r2SCAN run on Ti3Mn2Fe (#123) finished: magnetic polarization J = 0.29 T, spin polarization P at the Fermi energy = -54 %
r²SCAN+U run on Cd6FeO8 (#139) finished: magnetization M = 0.27 Bohr magnetons per atom